Simulation summary

## the gas-phase dissociative electron attachment e⁻ + GaMe2(dmp) → GaMe2 + dmp⁻, dmp: 3-dimethylaminopropyl
B2GP-PLYP-D3(BJ)//ωB97X-D3(BJ) results
remark: not checked against measurements
minimum energy thermochemically required for the reaction at 0 K: 3.95 eV

## Al-terminated Al3Ta(110) with an adlayer of Br atoms, 1.4 nm² cell
RPBE//rev-vdW-DF2 results
remark: not checked against measurements; lies above a mixture of thinner and denser layers in rev-vdW-DF2
adlayer formation energy per adsorbate at 5.7/nm², with gas-phase Br2 as the reference state: -1.58 eV

## CuAl2 [I4/mcm], interstitial O, most stable site, O next to 4 Al, O taken from H2O with release of H2
r²SCAN+rVV10 on rescaled r²SCAN geometries results
remark: not checked against measurements
solution energy E_sol excluding zero-point energy: -1.63 eV
zero-point-corrected dissolution energy (zero-point term from r²SCAN): -1.86 eV

## amorphous indium-zinc oxide (1:5 In:Zn), Zn atom (bonded to 4 O; 2.95 Å from the defect) at an O vacancy (charge 0; the missing O was bonded to 4 Zn; nearest metals Zn at 1.7 Å, Zn at 1.9 Å, Zn at 2.1 Å, Zn at 2.8 Å and Zn at 2.9 Å)
LAK on r²SCAN geometries results
remark: such values missed their lab check; a learned potential made the glass; it may ionize in a larger cell
⁶⁷Zn quadrupolar coupling constant C_Q: 16.3 MHz

## H⁺ fragment ion production via e⁻ + AlH2(AsH3) → AlH(AsH3) + H⁺ + 2e⁻ in the gas phase
PBE0-D3(BJ)//ωB97X-D3(BJ) results
remark: not checked against measurements
minimum energy thermochemically required for the reaction at 0 K: 15.99 eV

## Ru (0001), bare, trihydrido(trimethylamine)aluminium adsorbed on a full inhibitor layer of aniline (bound by aniline → C6H6N* + ½ H2; 1.9 per nm²), less one molecule per cell,, 1.57 nm² cell
rev-vdW-DF2//r²SCAN+rVV10 results
remark: not checked against measurements
adsorption energy for molecular (undissociated) adsorption, negative if favourable: -3.73 eV

## clean NiSi(010) surface (indexed in Pnma with b as the shortest axis), Zn atom (bonded to 2 C, and to 2 Si and Ni of the surface) of intact adsorbed ZnMe2, coverage 0.89 per nm²
r²SCAN ΔSCF on r²SCAN+rVV10 geometries results
remark: not checked against measurements; the thin slab distorts; the surface is metastable, as it has a lower form; at best metastable, as a reacted form is lower
core-level Zn 2p3/2 binding-energy shift (relative to Zn bonded to 2 C in gaseous ZnMe2, after adding the adsorbate-free surface's work function): -2.87 eV
initial-state part of the Zn 2p3/2 shift (relative to Zn bonded to 2 C in gaseous ZnMe2, after adding the adsorbate-free surface's work function): 0.84 eV
final-state (screening) part of the Zn 2p3/2 shift (relative to Zn bonded to 2 C in gaseous ZnMe2, after adding the adsorbate-free surface's work function): -3.71 eV

## a 3-atom Ru cluster on bare GaN(10-10), lowest form found, unreacted with the surface
DFT (PBEsol) results
remark: the same calculation in r2SCAN+rVV10 missed its lab check; the flat form isn't level
binding energy per atom relative to isolated adatoms (positive = bound): 1.17 eV
binding energy of one atom to the rest of the adsorbed cluster, relative to an isolated adatom (positive if bound): 1.11 eV
energy per atom above the bulk-metal reference: 2.94 eV
per-atom atomisation energy of the adsorbed cluster into gas-phase atoms, leaving the clean slab: 4.83 eV

## gas-phase dissociative electron attachment e⁻ + SiCpF2 → SiF2⁻ + Cp
ωB97M-V//ωB97X-D3(BJ) results
remark: not checked against measurements
minimum energy thermochemically required for the reaction at 0 K: 0.62 eV

## polar orthorhombic (Pca21) Hf0.5Zr0.5O2, (101) film at +3% biaxial strain, one quasi-random Hf16Zr16O64 cell, single domain, axis 1 the long one and 3 along the polarization as counted from fluorite
DFT (PBEsol) results
remark: not checked against measurements
C11: 230 GPa
C22: 354 GPa
C33: 350 GPa
C23: 95 GPa
C13: 53 GPa
C12: 53 GPa

## the aqueous cleavage of the Si-O bond of Si(OH)3-OSi(OH)3 (a cluster model of SiO2) by HF2⁻, 4 further explicit waters, etchant at 1 mol/L, an alternative to the lowest path found, associative path
ωB97M-V/SMD//B3LYP-D4 results
remark: this method missed its lab check
activation free energy at 25 °C (largest rise from the reactants or any earlier minimum): 42.8 kJ mol⁻¹

## a 2-atom Zn cluster on bare TiN(111), ending in Ti, unreacted with the surface
RPBE results
remark: the same calculation in r2SCAN+rVV10 missed its lab check; the program warned about an electronic state; the slab's magnetism may be an artefact
energy of the heaped or upright form less the flat-lying form: 0.97 eV

## amorphous TiO2 with 4.1×10¹⁴ OH/cm², reaction C2H3O2* + H2 → AcOH + H* at a full inhibitor layer of acetic acid (bound by AcOH + OH* → C2H3O2* + H2O; 4.1 per nm²), 1.46 nm² cell, gas at 10 Pa
transition-state theory on HSE06-D3(BJ)//r²SCAN+rVV10 results
remark: r2SCAN+rVV10 missed its lab check on layers' densities and losses; one patch of a glass that a learned potential made
E_a for desorption of the gaseous product (Arrhenius, 250 °C): 1.09 eV
log10 of the desorption rate constant of the gaseous product in s⁻¹ at 250 °C: 7.8

## aqueous conversion of [Ba(OH)2(H2O)5] (distorted capped trigonal prismatic, singlet) to [Ba(OH)2(H2O)3] (trigonal bipyramidal, singlet), balanced by liquid water
PBE0-D3(BJ)/SMD//B3LYP-D4 with no outer waters results
remark: not checked against measurements
change in standard Gibbs free energy at 25 °C: 12.5 kJ mol⁻¹

## clean Si-Co-Si trilayer-terminated CoSi2(111), surface Co atom (bonded to 7 Si, and to Ge of the adsorbate; 0.5 Å below the adsorbate-free surface's top heavy atom) beside reacted GeH4 (split into GeH2 (on Co and Si) and 2 × H (on Si)), coverage 0.91 per nm²
r²SCAN on r²SCAN+rVV10 geometries results
remark: other products may be lower
Co Bader charge (ground state): -1.06 e
Bader charge on core-ionised Co, counting the hole's positive charge: -0.78 e

## Ti at the coincidence interface of Cu(111) with β-Si3N4(0001), most stable site, one solute atom per 0.50 nm², matched at 9:1 surface cells, rotated by 0°, Si3N4 strained by -0.3% and -0.3%
r2SCAN meta-GGA results
remark: an idealized interface, with no sites tried inside the Si3N4
minimum Ti-N distance from the solute: 1.93 Å
minimum Ti-Cu distance from the solute: 2.50 Å
minimum Ti-Si distance from the solute: 2.63 Å
Bader charge of the Ti solute: 1.49 e
on-site moment of the Ti solute by Hirshfeld population analysis: 0.00 Bohr magnetons
atomic volume of the Ti solute (Voronoi): 12.8 Å3

## pristine NiAl (110) facet, O atom (in CO; bonded to C) of reacted Cr(CO)6 (split into C5CrO5 (on Al and Ni) and CO (on Ni)), coverage 1.08 per nm²
r²SCAN+rVV10 results
remark: other products may be lower
bond length d(O-C): 1.15 Å
vertical offset Δz from the highest non-H atom of the pre-adsorption surface: 2.9 Å

## RhI adsorbed on Si-terminated MnP-type RhSi(011) (axes b < a < c)
optB88-vdW//rev-vdW-DF2 results
remark: the same calculation in rev-vdW-DF2 missed its lab check
E_f [reference phases: Rh(s), HI(g), H2(g)]: -1.40 eV

## amorphous HfOF2, reaction Hf* + 4 F* → Hf vacancy + HfF4(g) at a top Hf atom (originally bonded to 6 F), 1.39 nm² cell
HSE06-D3(BJ)//r²SCAN+rVV10 results
remark: not checked against measurements; one site of one small amorphous model
energy change on desorption of the etch product: 2.54 eV

## reaction CH3N(C)CH2CN(CH3)CH3* + O* → CH3N(C)CH2CN(CH2)CH3* + OH* on the Ni(111) surface
harmonic transition-state theory on optB88-vdW//rev-vdW-DF2 results
remark: the same calculation in rev-vdW-DF2 missed its lab check on barriers
base-10 logarithm of the per-site forward rate constant in s⁻¹ at 200 °C and unit coverages: 0.0
base-10 logarithm of the per-site forward rate constant in s⁻¹ at 300 °C and unit coverages: 2.5
base-10 logarithm of the per-site forward rate constant in s⁻¹ at 400 °C and unit coverages: 4.2
base-10 logarithm of the per-site reverse rate constant in s⁻¹ at 300 °C and unit coverages: 3.4

## I⁺ fragment ion production via e⁻ + MoI3 → MoI2 + I⁺ + 2e⁻ in the gas phase
r²SCAN-D4//ωB97X-D3(BJ) results
remark: not checked against measurements; includes a large, rough spin-orbit shift
minimum energy thermochemically required for the reaction at 0 K: 13.05 eV

## amorphous InGaZnO4 of low density (4.75 g/cm³), In atom (bonded to 6 O at 2.11 to 2.61 Å), defect-free, quenched sample 8
r2SCAN meta-GGA results
remark: such values missed their lab check, which had only other elements; a learned potential made the glass
nuclear quadrupole interaction constant C_Q(¹¹⁵In): 287 MHz
η (EFG): 0.46

## rhombohedral barium titanate, As(i) center, in the growth that favours it most, with chemical potentials relative to the elements of 0 eV for As
r²SCAN with HSE06 band edges results
remark: a lower state may be missing; an unsure finite-size correction; not checked against measurements
defect formation energy at the valence band maximum (q = +5): -4.31 eV

## β-Si3N4(0001) with 6.0 NH2 and 6.0 NH per nm², Al atom (in C4H10Al; bonded to 2 C, and to 3 N of the surface) of the adsorbed product of the step N-H* + AlEt3 → N-AlEt2* + C2H6, coverage 0.67 per nm²
HSE06 ΔSCF on r²SCAN+rVV10 geometries results
remark: not checked against measurements; the product may have lower forms
shift in Al 2p3/2 binding energy from that of Al bonded to 3 C in triethylaluminium vapour: -2.42 eV